Relaxed structures from a DFT study of interstitial N at the Si core of the basal 90° Shockley partial in SiC (P63mc)

They can include metastable forms and reference structures, such as a clean host or a free molecule. Learned potentials proposed many of the starting structures, and made any amorphous part.

The defect in the dipole's cell (C448NSi448, charge -1), relaxed in r2SCAN:
897
Lattice="19.5527 -20.1928 -1.5565 17.7566 20.1928 1.5522 0 0 12.3107" pbc="T T T"
C 8.892 -5.501 -0.066
C 17.571 -17.969 -0.011
Si 19.361 -17.344 -0.006
C 19.449 -15.45 -0.009
Si 15.931 -14.8 -0.008
Si 21.237 -14.823 -0.011
C 15.967 -12.908 -0.01
C 21.281 -12.92 -0.013
Si 14.202 -12.278 -0.014
Si 19.509 -12.288 -0.012
Si 24.851 -12.309 -0.02
C 14.205 -10.403 -0.016
C 19.522 -10.395 -0.013
C 24.867 -10.398 -0.014
Si 12.43 -9.79 -0.019
Si 17.743 -9.766 -0.013
Si 23.087 -9.751 -0.012
Si 28.435 -9.766 -0.015
C 12.415 -7.915 -0.023
C 17.725 -7.873 -0.013
C 23.084 -7.84 -0.01
C 28.45 -7.841 -0.008
Si 8.886 -7.35 -0.039
Si 14.175 -7.283 -0.015
Si 19.496 -7.238 -0.011
Si 24.869 -7.19 -0.009
Si 30.248 -7.23 -0.006
C 14.134 -5.405 -0.011
C 19.444 -5.348 -0.01
C 24.85 -5.278 -0.006
C 30.288 -5.332 0.001
Si 10.648 -4.886 -0.022
Si 5.411 -4.81 -0.023
Si 15.88 -4.747 -0.008
Si 21.211 -4.699 -0.011
Si 32.101 -4.713 0.001
Si 26.644 -4.603 0.022
C 10.655 -3.055 -0.011
C 5.492 -2.923 -0.019
C 15.777 -2.857 -0.001
C 21.091 -2.807 -0.013
C 32.205 -2.814 0.008
Si 13.992 -2.254 0.001
Si 3.791 -2.237 0.012
Si 19.271 -2.194 -0.007
Si 30.427 -2.162 0.007
Si 24.688 -2.098 -0.012
C 13.783 -0.367 0.026
C 19.043 -0.311 0.001
C 30.677 -0.267 -0.008
C 36.003 -0.307 0
C 26.625 -2.649 0.068
C 4.053 -0.344 0.074
Si 5.93 0.245 0.124
Si 11.991 0.228 0.07
Si 27.334 0.519 0.469
Si 9.405 0.204 1.201
C 8.073 -3.025 1.361
Si 25.132 0.525 1.387
C 8.964 2.095 1.412
C 20.226 -17.98 1.537
Si 22.033 -17.361 1.539
C 22.115 -15.465 1.53
C 16.804 -15.434 1.529
Si 18.58 -14.809 1.529
Si 23.915 -14.85 1.522
C 13.324 -12.881 1.527
C 18.622 -12.912 1.527
C 23.951 -12.939 1.521
Si 16.855 -12.282 1.526
Si 22.177 -12.293 1.525
C 11.55 -10.406 1.521
C 16.861 -10.398 1.525
C 22.192 -10.393 1.526
C 27.541 -10.413 1.523
Si 9.774 -9.802 1.516
Si 15.085 -9.776 1.524
Si 20.41 -9.759 1.527
Si 25.762 -9.753 1.525
C 9.767 -7.937 1.506
C 15.067 -7.893 1.523
C 20.397 -7.859 1.528
C 25.768 -7.833 1.529
Si 11.533 -7.323 1.522
Si 16.829 -7.256 1.527
Si 22.176 -7.218 1.528
Si 27.556 -7.189 1.532
C 6.259 -5.452 1.514
C 11.512 -5.462 1.526
C 16.778 -5.371 1.53
C 22.132 -5.323 1.528
C 27.569 -5.27 1.544
Si 8.032 -4.874 1.455
Si 13.246 -4.787 1.527
Si 18.534 -4.723 1.53
Si 23.91 -4.663 1.528
Si 29.399 -4.672 1.541
C 2.891 -2.869 1.543
C 13.17 -2.896 1.539
C 18.416 -2.832 1.533
C 23.805 -2.766 1.52
Si 6.374 -2.356 1.526
Si 11.399 -2.311 1.524
Si 16.615 -2.216 1.54
Si 21.958 -2.168 1.524
Si 33.137 -2.185 1.547
C 21.709 -0.287 1.519
C 33.371 -0.291 1.525
Si 19.902 0.33 1.533
Si 35.161 0.331 1.537
C 14.379 2.177 1.548
C 19.722 2.223 1.535
C 24.916 2.378 1.526
Si 5.176 2.797 1.545
Si 10.75 2.756 1.514
Si 16.152 2.82 1.542
Si 21.467 2.868 1.531
C 5.244 4.697 1.536
C 10.685 4.657 1.53
C 16.064 4.711 1.538
C 21.39 4.756 1.535
C 31.916 4.775 1.546
Si 7.053 5.308 1.508
Si 12.468 5.313 1.537
Si 17.836 5.355 1.537
Si 23.141 5.414 1.539
Si 28.42 5.457 1.543
C 7.075 7.228 1.526
C 12.443 7.222 1.539
C 17.796 7.251 1.538
C 23.114 7.294 1.537
C 28.423 7.324 1.538
Si 10.654 7.849 1.537
Si 16.012 7.867 1.54
Si 21.339 7.892 1.537
Si 26.648 7.92 1.536
C 10.66 9.765 1.543
C 16.008 9.762 1.542
C 21.328 9.771 1.537
C 26.645 9.782 1.53
Si 14.231 10.396 1.544
Si 19.558 10.398 1.54
Si 24.868 10.389 1.533
C 14.256 12.301 1.549
C 19.573 12.289 1.544
C 24.868 12.256 1.531
Si 16.043 12.926 1.548
Si 21.349 12.902 1.54
C 21.392 14.784 1.542
C 29.48 -2.779 1.552
Si 27.691 -2.088 1.625
C 11.154 -0.421 1.591
C 1.341 -0.316 1.555
C 16.388 -0.331 1.558
Si 3.148 0.303 1.57
Si 14.57 0.284 1.582
Si 29.969 0.373 1.582
C 3.347 2.195 1.553
C 30.081 2.278 1.564
Si 31.849 2.886 1.552
Si 26.656 2.998 1.584
C 26.658 4.855 1.559
C 16.102 14.82 1.552
Si 17.895 15.449 1.551
C 18.009 17.345 1.559
Si 16.259 17.99 1.559
C 6.743 -0.52 1.759
C 28.231 -0.252 1.839
C 8.276 -0.525 2.472
Si 8.81 -2.356 2.905
Si 8.885 -7.337 3.041
C 8.881 -5.476 3.017
Si 10.621 -4.83 3.047
Si 24.696 -2.107 3.043
C 24.418 -0.225 2.996
Si 22.571 0.363 3.041
Si 7.938 2.719 2.972
C 7.95 4.641 3.026
C 17.573 -17.966 3.074
Si 19.36 -17.341 3.075
C 19.448 -15.448 3.07
Si 15.947 -14.781 3.069
Si 21.236 -14.822 3.068
C 15.977 -12.896 3.067
C 21.28 -12.919 3.065
Si 14.208 -12.275 3.066
Si 19.509 -12.287 3.067
Si 24.853 -12.311 3.058
C 14.208 -10.402 3.064
C 19.521 -10.395 3.066
C 24.868 -10.399 3.064
Si 12.433 -9.793 3.06
Si 17.743 -9.766 3.066
Si 23.086 -9.754 3.066
Si 28.434 -9.762 3.064
C 12.421 -7.924 3.056
C 17.724 -7.873 3.066
C 23.081 -7.844 3.067
C 28.447 -7.835 3.074
Si 14.177 -7.283 3.061
Si 19.495 -7.238 3.067
Si 24.864 -7.196 3.067
Si 30.242 -7.214 3.08
C 14.138 -5.406 3.062
C 19.443 -5.349 3.068
C 24.84 -5.29 3.066
C 30.275 -5.301 3.093
Si 5.411 -4.815 3.064
Si 15.88 -4.746 3.069
Si 21.211 -4.7 3.068
Si 32.097 -4.705 3.082
Si 26.631 -4.623 3.071
C 5.497 -2.937 3.073
C 10.577 -2.935 3.054
C 15.773 -2.854 3.076
C 21.094 -2.809 3.065
C 32.199 -2.811 3.092
C 26.582 -2.703 3.069
Si 3.785 -2.246 3.082
Si 13.983 -2.248 3.083
Si 19.276 -2.196 3.07
Si 30.428 -2.115 3.093
C 13.697 -0.367 3.138
C 3.969 -0.348 3.114
C 19.054 -0.313 3.068
C 30.847 -0.253 3.075
C 36.006 -0.304 3.088
Si 5.762 0.242 3.148
Si 0.502 0.321 3.101
Si 17.252 0.311 3.082
Si 32.579 0.355 3.082
C 6.063 2.132 3.068
C 11.659 2.119 3.085
C 17.068 2.204 3.077
C 22.352 2.252 3.069
C 32.713 2.252 3.084
C 27.528 2.382 3.13
Si 13.451 2.78 3.087
Si 18.824 2.843 3.072
Si 24.073 2.926 3.081
Si 34.482 2.868 3.082
Si 29.276 2.998 3.094
C 13.374 4.679 3.078
C 18.736 4.732 3.073
C 24.025 4.807 3.08
C 29.297 4.854 3.079
Si 9.756 5.277 3.064
Si 15.155 5.333 3.078
Si 20.496 5.376 3.072
Si 31.066 5.435 3.083
Si 25.774 5.46 3.085
C 9.756 7.204 3.075
C 15.121 7.236 3.079
C 20.459 7.267 3.074
C 25.764 7.326 3.076
Si 7.977 7.861 3.07
Si 13.334 7.855 3.08
Si 18.681 7.879 3.076
Si 23.989 7.915 3.074
Si 29.308 7.922 3.077
C 13.335 9.759 3.084
C 18.672 9.767 3.079
C 23.983 9.781 3.072
Si 11.557 10.408 3.085
Si 16.899 10.397 3.081
Si 22.211 10.396 3.076
C 11.579 12.324 3.094
C 16.922 12.295 3.086
C 22.218 12.276 3.078
Si 13.374 12.939 3.091
Si 18.701 12.919 3.084
Si 23.992 12.873 3.07
C 13.427 14.836 3.097
C 18.757 14.808 3.088
Si 20.541 15.429 3.085
Si 15.232 15.46 3.095
C 15.345 17.358 3.101
Si 18.913 17.979 3.099
Si 11.82 0.219 3.186
Si 27.91 0.57 3.456
Si 8.338 0.214 4.293
C 8.059 -3.004 4.495
Si 29.978 0.546 4.523
C 8.792 2.081 4.503
C 20.221 -17.979 4.615
Si 22.028 -17.359 4.615
C 22.113 -15.464 4.606
C 16.8 -15.436 4.609
Si 18.577 -14.811 4.61
Si 23.914 -14.848 4.598
C 13.324 -12.883 4.605
C 18.621 -12.913 4.607
C 23.951 -12.938 4.598
Si 16.854 -12.282 4.608
Si 22.176 -12.294 4.604
C 11.551 -10.405 4.599
C 16.86 -10.398 4.606
C 22.192 -10.394 4.605
C 27.54 -10.412 4.6
Si 9.774 -9.804 4.592
Si 15.085 -9.775 4.604
Si 20.41 -9.759 4.606
Si 25.762 -9.752 4.603
C 9.768 -7.94 4.58
C 15.066 -7.89 4.602
C 20.397 -7.859 4.606
C 25.765 -7.83 4.608
Si 11.531 -7.321 4.586
Si 16.829 -7.255 4.605
Si 22.176 -7.218 4.606
Si 27.55 -7.178 4.613
C 6.259 -5.458 4.596
C 11.511 -5.456 4.58
C 16.778 -5.37 4.607
C 22.134 -5.322 4.607
C 27.544 -5.249 4.624
Si 8.023 -4.865 4.554
Si 13.253 -4.798 4.601
Si 18.535 -4.724 4.608
Si 23.914 -4.662 4.605
Si 29.348 -4.608 4.616
C 2.893 -2.863 4.624
C 13.184 -2.918 4.611
C 18.419 -2.832 4.609
C 23.82 -2.764 4.595
C 29.352 -2.638 4.618
Si 11.418 -2.364 4.624
Si 6.378 -2.297 4.609
Si 16.618 -2.216 4.613
Si 21.968 -2.163 4.603
Si 33.137 -2.179 4.623
C 16.404 -0.331 4.618
C 21.709 -0.284 4.576
C 33.377 -0.287 4.634
Si 14.596 0.286 4.636
Si 19.904 0.331 4.598
Si 35.162 0.334 4.632
Si 25.126 0.392 4.628
C 3.361 2.19 4.638
C 14.395 2.179 4.62
C 19.716 2.223 4.608
C 24.953 2.298 4.613
C 30.151 2.402 4.623
Si 10.681 2.683 4.598
Si 5.196 2.783 4.63
Si 16.16 2.823 4.616
Si 21.462 2.865 4.607
Si 31.895 2.938 4.624
Si 26.659 3.007 4.638
C 10.652 4.617 4.609
C 5.251 4.688 4.617
C 16.069 4.713 4.615
C 21.387 4.756 4.608
C 31.942 4.812 4.62
C 26.652 4.865 4.622
Si 7.059 5.294 4.588
Si 12.45 5.293 4.614
Si 17.838 5.356 4.613
Si 23.133 5.426 4.606
Si 28.421 5.459 4.623
C 7.078 7.22 4.604
C 12.434 7.211 4.617
C 17.798 7.252 4.615
C 23.109 7.303 4.608
C 28.423 7.327 4.617
Si 10.651 7.85 4.615
Si 16.014 7.868 4.617
Si 21.336 7.896 4.612
Si 26.648 7.927 4.612
C 10.658 9.765 4.621
C 16.009 9.762 4.62
C 21.326 9.774 4.615
C 26.644 9.786 4.607
Si 14.232 10.398 4.622
Si 19.557 10.399 4.618
Si 24.868 10.393 4.61
C 14.258 12.303 4.628
C 19.572 12.289 4.622
C 24.869 12.263 4.608
Si 16.045 12.926 4.626
Si 21.347 12.902 4.618
C 16.104 14.82 4.631
C 21.391 14.783 4.621
Si 17.897 15.45 4.63
C 18.011 17.348 4.638
Si 16.261 17.992 4.64
Si 27.389 -2.067 4.654
C 6.592 -0.401 4.689
C 1.354 -0.316 4.652
C 26.888 -0.262 4.683
Si 3.174 0.299 4.673
C 11.024 -0.534 4.835
C 9.483 -0.554 5.512
Si 8.976 -2.385 5.969
C 19.445 -15.452 6.15
Si 15.928 -14.801 6.146
Si 21.235 -14.824 6.147
C 15.967 -12.909 6.144
C 21.28 -12.921 6.144
Si 14.203 -12.277 6.145
Si 19.508 -12.289 6.146
Si 24.851 -12.308 6.136
C 14.205 -10.402 6.142
C 19.521 -10.396 6.145
C 24.866 -10.398 6.142
Si 12.43 -9.79 6.139
Si 17.743 -9.766 6.145
Si 23.085 -9.752 6.144
Si 28.434 -9.762 6.14
C 12.415 -7.915 6.134
C 17.725 -7.873 6.145
C 23.081 -7.843 6.146
C 28.446 -7.834 6.148
Si 8.886 -7.35 6.117
Si 14.175 -7.282 6.141
Si 19.496 -7.238 6.146
Si 24.863 -7.192 6.147
Si 30.24 -7.21 6.142
C 8.892 -5.501 6.09
C 14.135 -5.405 6.145
C 19.444 -5.348 6.147
C 30.269 -5.295 6.141
Si 10.648 -4.886 6.134
Si 5.411 -4.809 6.133
Si 15.881 -4.747 6.147
Si 21.213 -4.699 6.146
Si 32.087 -4.695 6.149
C 10.655 -3.055 6.145
C 5.492 -2.923 6.137
C 21.096 -2.806 6.142
C 32.173 -2.793 6.148
Si 19.276 -2.194 6.146
Si 30.385 -2.106 6.142
C 19.049 -0.31 6.142
C 24.247 -0.274 6.145
C 30.671 -0.219 6.118
Si 22.508 0.346 6.142
Si 32.493 0.364 6.146
C 11.686 2.12 6.14
C 22.337 2.249 6.14
Si 7.949 2.723 6.091
Si 24.052 2.951 6.127
C 7.954 4.644 6.126
C 24.015 4.827 6.132
Si 9.756 5.28 6.144
Si 20.497 5.376 6.149
Si 25.767 5.476 6.149
C 25.761 7.338 6.149
Si 7.976 7.862 6.147
Si 23.987 7.917 6.148
C 23.981 9.783 6.149
Si 23.992 12.87 6.15
C 17.56 -17.97 6.155
Si 19.354 -17.345 6.155
C 24.837 -5.285 6.152
Si 26.626 -4.613 6.182
C 15.778 -2.856 6.153
C 26.568 -2.69 6.231
Si 13.993 -2.254 6.156
Si 3.791 -2.236 6.168
Si 24.643 -2.104 6.173
C 13.785 -0.367 6.18
C 4.053 -0.344 6.231
C 35.996 -0.304 6.174
Si 11.992 0.228 6.224
Si 0.488 0.322 6.181
Si 17.241 0.311 6.159
C 6.094 2.141 6.185
C 17.063 2.204 6.157
C 32.697 2.253 6.164
C 27.521 2.421 6.165
Si 13.464 2.792 6.151
Si 18.822 2.842 6.15
Si 34.473 2.865 6.166
Si 29.268 2.971 6.159
C 13.38 4.686 6.153
C 18.736 4.731 6.151
C 29.296 4.843 6.161
Si 15.159 5.336 6.153
Si 31.063 5.432 6.158
C 9.757 7.206 6.152
C 15.123 7.238 6.155
C 20.46 7.267 6.151
Si 13.334 7.855 6.155
Si 18.682 7.879 6.154
Si 29.31 7.924 6.156
C 13.335 9.759 6.158
C 18.672 9.767 6.157
Si 11.557 10.409 6.16
Si 16.9 10.397 6.16
Si 22.209 10.397 6.153
C 11.58 12.324 6.167
C 16.922 12.296 6.164
C 22.217 12.276 6.155
Si 13.374 12.942 6.168
Si 18.702 12.919 6.162
C 13.426 14.839 6.174
C 18.758 14.81 6.167
Si 20.542 15.432 6.164
Si 15.231 15.462 6.171
C 15.344 17.359 6.177
Si 18.915 17.981 6.18
Si 5.93 0.245 6.279
Si 27.151 0.595 6.297
Si 9.406 0.204 7.356
C 8.073 -3.025 7.517
Si 8.032 -4.875 7.61
Si 25.148 0.589 7.61
C 8.965 2.095 7.568
C 20.222 -17.982 7.694
Si 22.031 -17.363 7.695
C 22.113 -15.467 7.687
C 16.789 -15.444 7.687
Si 23.914 -14.85 7.678
Si 18.57 -14.815 7.687
C 13.322 -12.892 7.683
C 18.617 -12.917 7.684
C 23.951 -12.939 7.677
Si 16.849 -12.289 7.684
Si 22.176 -12.293 7.682
C 11.55 -10.409 7.679
C 16.859 -10.402 7.683
C 22.193 -10.393 7.683
C 27.54 -10.411 7.678
Si 9.774 -9.805 7.673
Si 15.084 -9.778 7.681
Si 20.41 -9.759 7.684
Si 25.762 -9.751 7.681
C 9.767 -7.939 7.663
C 15.067 -7.894 7.679
C 20.397 -7.86 7.685
C 25.768 -7.83 7.685
Si 11.533 -7.324 7.678
Si 16.829 -7.256 7.683
Si 22.175 -7.217 7.685
Si 27.554 -7.183 7.692
C 6.259 -5.452 7.67
C 11.512 -5.463 7.682
C 16.778 -5.37 7.685
C 22.13 -5.324 7.687
C 27.564 -5.264 7.703
Si 13.246 -4.787 7.683
Si 18.535 -4.722 7.685
Si 23.908 -4.662 7.694
Si 29.389 -4.66 7.694
C 2.89 -2.869 7.699
C 13.171 -2.896 7.694
C 18.419 -2.83 7.687
C 23.796 -2.776 7.704
C 29.458 -2.761 7.698
Si 6.374 -2.356 7.681
Si 11.399 -2.311 7.679
Si 16.616 -2.215 7.694
Si 21.954 -2.16 7.688
Si 33.114 -2.181 7.694
Si 27.661 -2.074 7.721
C 11.155 -0.421 7.746
C 1.342 -0.317 7.715
C 16.391 -0.33 7.709
C 21.658 -0.286 7.674
C 33.309 -0.285 7.705
C 28.133 -0.225 7.668
Si 3.148 0.303 7.728
Si 14.571 0.284 7.735
Si 19.882 0.331 7.685
Si 35.129 0.332 7.707
Si 29.871 0.398 7.687
C 3.347 2.194 7.71
C 14.379 2.177 7.702
C 19.714 2.225 7.688
C 30.069 2.286 7.699
C 24.89 2.443 7.668
Si 5.176 2.797 7.701
Si 10.751 2.756 7.669
Si 16.152 2.82 7.696
Si 21.461 2.869 7.681
Si 31.837 2.886 7.7
Si 26.629 3.071 7.679
C 5.244 4.697 7.692
C 10.685 4.657 7.685
C 16.065 4.712 7.693
C 21.389 4.758 7.686
C 31.913 4.775 7.698
C 26.65 4.908 7.688
Si 7.052 5.308 7.664
Si 12.468 5.313 7.692
Si 17.837 5.355 7.691
Si 23.139 5.42 7.684
Si 28.423 5.465 7.697
C 7.075 7.229 7.682
C 12.442 7.222 7.694
C 17.797 7.251 7.693
C 23.114 7.299 7.688
C 28.427 7.331 7.695
Si 10.653 7.85 7.692
Si 16.013 7.867 7.695
Si 21.339 7.894 7.69
Si 26.648 7.921 7.693
C 10.658 9.766 7.697
C 16.008 9.762 7.698
C 21.327 9.772 7.692
C 26.644 9.783 7.687
Si 14.232 10.397 7.699
Si 19.558 10.399 7.696
Si 24.867 10.388 7.689
C 14.257 12.302 7.704
C 19.574 12.289 7.7
C 24.868 12.256 7.687
Si 16.044 12.927 7.704
Si 21.349 12.902 7.696
C 16.102 14.821 7.709
C 21.392 14.784 7.699
Si 17.895 15.45 7.707
C 18.007 17.347 7.716
Si 16.257 17.992 7.717
C 6.745 -0.521 7.915
C 8.277 -0.525 8.627
Si 27.066 0.675 8.869
Si 8.81 -2.356 9.06
Si 7.938 2.719 9.127
C 17.556 -17.972 9.227
Si 19.351 -17.346 9.229
C 19.442 -15.452 9.225
Si 15.922 -14.806 9.225
Si 21.233 -14.823 9.223
C 15.965 -12.914 9.223
C 21.278 -12.921 9.221
Si 14.201 -12.284 9.222
Si 19.506 -12.289 9.222
Si 24.853 -12.31 9.213
C 14.206 -10.408 9.22
C 19.521 -10.397 9.222
C 24.869 -10.399 9.219
Si 12.433 -9.795 9.216
Si 17.742 -9.768 9.221
Si 28.434 -9.764 9.219
Si 23.089 -9.75 9.221
C 12.421 -7.926 9.212
C 17.724 -7.874 9.222
C 23.086 -7.838 9.223
C 28.448 -7.838 9.228
Si 8.885 -7.338 9.197
Si 14.177 -7.284 9.216
Si 19.495 -7.238 9.223
Si 24.872 -7.185 9.225
Si 30.245 -7.226 9.225
C 8.881 -5.477 9.173
C 14.137 -5.406 9.217
C 19.443 -5.349 9.225
C 24.856 -5.272 9.228
C 30.282 -5.326 9.23
Si 5.411 -4.816 9.219
Si 10.621 -4.83 9.202
Si 15.88 -4.745 9.224
Si 21.21 -4.699 9.225
Si 32.095 -4.709 9.231
Si 26.654 -4.585 9.24
C 5.497 -2.938 9.228
C 10.577 -2.936 9.21
C 15.774 -2.852 9.231
C 21.088 -2.808 9.225
C 32.189 -2.808 9.237
Si 3.786 -2.246 9.237
Si 13.984 -2.248 9.238
Si 19.271 -2.193 9.228
Si 30.408 -2.15 9.245
Si 24.683 -2.066 9.223
C 19.039 -0.31 9.227
C 35.993 -0.306 9.243
C 24.254 -0.228 9.171
Si 17.245 0.311 9.239
Si 22.498 0.358 9.2
C 6.064 2.132 9.224
C 11.66 2.119 9.24
C 17.065 2.205 9.233
C 32.666 2.238 9.245
C 22.331 2.258 9.222
C 27.494 2.442 9.203
Si 13.452 2.781 9.242
Si 18.822 2.845 9.228
Si 34.452 2.857 9.243
Si 24.045 2.962 9.22
Si 29.24 2.955 9.231
C 7.951 4.641 9.181
C 13.375 4.679 9.233
C 18.737 4.733 9.229
C 24.014 4.831 9.233
C 29.29 4.828 9.234
Si 9.756 5.277 9.219
Si 15.156 5.333 9.234
Si 20.498 5.377 9.227
Si 31.052 5.42 9.237
Si 25.775 5.454 9.244
C 9.756 7.204 9.229
C 15.122 7.236 9.234
C 20.461 7.268 9.23
C 25.766 7.323 9.238
Si 7.976 7.862 9.224
Si 13.334 7.855 9.235
Si 18.682 7.879 9.232
Si 23.99 7.91 9.231
Si 29.308 7.917 9.235
C 13.335 9.76 9.238
C 18.672 9.767 9.234
C 23.983 9.778 9.228
Si 11.556 10.41 9.235
Si 16.9 10.397 9.237
Si 22.211 10.395 9.231
C 11.577 12.327 9.237
C 16.922 12.296 9.241
C 22.218 12.275 9.233
Si 13.371 12.944 9.24
Si 18.702 12.919 9.239
Si 23.992 12.871 9.226
C 13.421 14.843 9.243
C 18.757 14.809 9.244
Si 20.541 15.429 9.241
Si 15.226 15.465 9.246
C 26.653 -2.623 9.269
C 13.699 -0.366 9.293
C 3.971 -0.348 9.269
C 30.638 -0.256 9.264
Si 5.764 0.241 9.303
Si 11.821 0.219 9.341
Si 0.495 0.319 9.256
Si 32.46 0.349 9.254
C 15.33 17.364 9.25
Si 18.912 17.98 9.255
N 26.702 0.063 10.411
Si 8.339 0.214 10.449
C 8.059 -3.005 10.65
Si 9.775 -9.806 10.747
C 9.769 -7.942 10.735
Si 11.532 -7.322 10.741
C 11.511 -5.457 10.735
Si 8.023 -4.866 10.709
C 21.662 -0.282 10.75
Si 25.038 0.48 10.689
C 8.793 2.081 10.658
Si 7.06 5.294 10.743
C 20.222 -17.98 10.765
Si 22.029 -17.359 10.768
C 22.113 -15.464 10.76
C 16.791 -15.444 10.764
Si 18.572 -14.814 10.763
Si 23.914 -14.849 10.752
C 13.318 -12.897 10.761
C 18.617 -12.917 10.761
C 23.951 -12.938 10.752
Si 16.85 -12.288 10.761
Si 22.176 -12.293 10.758
C 11.55 -10.411 10.754
C 16.859 -10.402 10.76
C 22.193 -10.392 10.759
C 27.54 -10.414 10.755
Si 15.085 -9.777 10.757
Si 20.411 -9.758 10.76
Si 25.763 -9.752 10.758
C 15.066 -7.892 10.757
C 20.4 -7.857 10.761
C 25.769 -7.83 10.763
Si 16.828 -7.255 10.76
Si 22.178 -7.215 10.761
Si 27.553 -7.181 10.768
C 6.259 -5.459 10.751
C 16.777 -5.37 10.763
C 22.137 -5.319 10.763
C 27.563 -5.252 10.782
Si 13.252 -4.798 10.757
Si 18.533 -4.723 10.763
Si 23.919 -4.656 10.763
Si 29.396 -4.675 10.775
C 2.893 -2.864 10.778
C 13.184 -2.917 10.766
C 18.415 -2.831 10.766
C 23.822 -2.762 10.762
C 29.468 -2.784 10.789
Si 11.418 -2.364 10.78
Si 6.378 -2.297 10.764
Si 16.616 -2.215 10.77
Si 21.959 -2.158 10.758
Si 33.13 -2.188 10.775
C 6.593 -0.401 10.844
C 1.356 -0.318 10.801
C 16.402 -0.33 10.778
C 33.335 -0.295 10.774
Si 3.175 0.298 10.825
Si 14.595 0.286 10.794
Si 19.879 0.331 10.765
Si 35.138 0.329 10.778
Si 29.76 0.41 10.809
C 3.362 2.189 10.792
C 14.395 2.179 10.776
C 19.711 2.225 10.768
C 24.903 2.347 10.757
C 30.036 2.287 10.785
Si 10.681 2.683 10.753
Si 5.197 2.783 10.784
Si 16.16 2.823 10.773
Si 21.456 2.871 10.76
Si 26.652 2.944 10.787
Si 31.818 2.879 10.781
C 10.652 4.617 10.764
C 5.251 4.687 10.771
C 16.069 4.713 10.771
C 21.387 4.759 10.767
C 26.655 4.824 10.785
C 31.905 4.768 10.778
Si 12.451 5.293 10.769
Si 17.839 5.356 10.769
Si 23.134 5.427 10.769
Si 28.417 5.434 10.777
C 7.078 7.221 10.759
C 12.435 7.211 10.771
C 17.798 7.252 10.771
C 23.11 7.302 10.77
C 28.423 7.31 10.773
Si 10.652 7.85 10.769
Si 16.014 7.868 10.772
Si 21.337 7.895 10.77
Si 26.65 7.916 10.772
C 10.659 9.766 10.773
C 16.008 9.762 10.775
C 21.326 9.773 10.77
C 26.645 9.779 10.765
Si 14.232 10.399 10.776
Si 19.557 10.398 10.773
Si 24.87 10.388 10.766
C 14.256 12.304 10.779
C 19.573 12.289 10.777
C 24.869 12.259 10.764
Si 16.043 12.928 10.779
Si 21.348 12.9 10.774
C 16.1 14.822 10.783
C 21.391 14.781 10.777
Si 17.894 15.451 10.784
C 18.006 17.349 10.791
Si 16.253 17.991 10.791
Si 27.655 -2.113 10.869
C 11.025 -0.534 10.99
C 27.927 -0.273 11.183
C 9.483 -0.554 11.667
Si 8.976 -2.385 12.124
C 24.289 -0.238 12.232
Si 7.949 2.723 12.246
Si 0.491 0.321 12.326
Si 17.238 0.311 12.322
Si 32.491 0.345 12.307
Si 22.506 0.36 12.273
C 6.095 2.141 12.34
C 11.686 2.12 12.296
C 17.063 2.204 12.315
C 32.674 2.237 12.316
C 22.34 2.256 12.298
Si 13.464 2.792 12.306
Si 18.822 2.842 12.309
Si 29.237 2.936 12.338
Si 34.459 2.857 12.317
Si 24.054 2.954 12.294
C 7.954 4.644 12.281
C 13.38 4.686 12.309
C 18.736 4.732 12.309
C 24.019 4.821 12.306
C 29.284 4.812 12.323
Si 9.757 5.281 12.299
Si 15.159 5.336 12.308
Si 20.497 5.376 12.307
Si 25.78 5.442 12.317
Si 31.05 5.413 12.317
C 9.757 7.207 12.307
C 15.123 7.237 12.31
C 20.46 7.267 12.309
C 25.767 7.314 12.311
Si 7.977 7.861 12.302
Si 13.335 7.854 12.31
Si 18.682 7.879 12.31
Si 23.992 7.907 12.309
Si 29.307 7.916 12.309
C 13.336 9.758 12.313
C 18.672 9.767 12.312
C 23.984 9.776 12.306
Si 11.559 10.405 12.314
Si 16.899 10.397 12.314
Si 22.212 10.393 12.309
C 11.582 12.317 12.32
C 16.921 12.296 12.318
C 22.219 12.274 12.311
Si 13.374 12.938 12.32
Si 18.701 12.919 12.317
Si 23.993 12.869 12.305
C 13.427 14.836 12.325
C 18.757 14.81 12.321
Si 20.541 15.432 12.319
Si 15.23 15.461 12.325
C 15.34 17.359 12.33
Si 18.914 17.98 12.333
C 27.489 2.353 12.373
